Computed values

| compound | space group | case | functional | result | measured |
|---|---|---|---|---|---|
| quadruple perovskite CaCu3Mn4O12 | Im-3, cubic | - | r2SCAN | ΔEf -1.8 eV per atom | - |
| Ga3AlN4 | Pmn21 | (230) surface | r2SCAN | surface energy σ 2.1 J/m2 | - |
| NiAs-type ScTe | P63/mmc | - | r2SCAN | ΔEf -1.3 eV per atom | - |
| Ca3Co2O7 | Cmc21, orthorhombic | - | r2SCANh | average volume per atom 11 Å³ per atom | - |
| Cu2Al2Te3S | C2, monoclinic | - | HSE06 | calculated band gap 2.0 eV | - |
| ZnSn2O5 | Cmcm, orthorhombic | - | r2SCAN | magnetization M 0.0 μB per atom | - |
| Rh3Pb2Se2 | R-3m, rhombohedral | - | r2SCAN | ΔEf -0.4 eV per atom | - |
| Li4MgN2 | Immm, orthorhombic | - | r2SCAN | calculated band gap 0.2 eV | - |
| Li2HfTeO6 | R3 | - | r2SCAN | calculated density 6.52 g/cm^3; energy relative to competing phases -9 meV/atom; atomization energy per atom 5.21 eV per atom | - |
| BaCaCoN2 | P4/nmm | (001) surface | r2SCAN | VBM depth below vacuum 1.1 eV | - |
| SnTaSe2 | P-6m2, hexagonal | - | r2SCAN | magnetization M 0.0 μB per atom | - |
| ZrTi3N | Pm-3m, cubic | - | r2SCAN | magnetization M 0.0 μB per atom | - |
| YSb3Se6 | P21/m, monoclinic | - | r2SCAN+rVV10 | calculated density 5.56 g/cm^3; energy relative to competing phases 12 meV/atom; atomization energy per atom 3.65 eV per atom | - |
| Fe8Co2Cu(11-1) surface | C2/m, monoclinic | - | r2SCAN | work function 3.9 eV | - |
| NaMgH3 (sodium magnesium hydride) | Pnma, orthorhombic | - | r2SCAN | calculated density 1.53 g/cm^3; energy relative to competing phases -17 meV/atom; atomization energy per atom 2.26 eV per atom | - |
| alpha-sodium manganese dioxide | C2/m, monoclinic | - | r2SCAN | calculated density 4.26 g/cm^3; energy relative to competing phases -66 meV/atom; atomization energy per atom 4.57 eV per atom | NaMnO2 (β, Pmmn): density 4.2 g/cm³ |
| Ni2Si | Pnma | - | the RPA on formation and cohesion (on r2SCAN's orbitals) | RPA atomization energy per atom 4.77 eV per atom; RPA energy of formation ΔEf -0.439 eV per atom | formation enthalpy -34.1 kcal/mol (orthorhombic, 298 K) |
| K3HP2O6F2 | Cc, monoclinic | - | r2SCAN | magnetization M 0.0 μB per atom | - |
| GdAuTe2 | P3m1, trigonal | - | r2SCAN | average volume per atom 31 Å³ per atom | - |
| Ti3NbIn2N2 | P3m1, trigonal | - | PBEsol | ΔEf -1.1 eV per atom | - |
| LaCo3SiB | P6/mmm | - | r2SCAN | average volume per atom 13 Å³ per atom | - |
| Cd5Se4S | P3m1, trigonal | - | DD-r2SCANH with spin-orbit coupling | calculated band gap 1.9 eV | - |
| CeCoSi3 | I4mm, tetragonal | - | PBEsol | magnetization M 0.0 μB per atom | - |
| CaMgSi (calcium magnesium silicide) | Pnma, orthorhombic | (001) surface | r2SCAN | surface energy σ 0.9 J/m2 | - |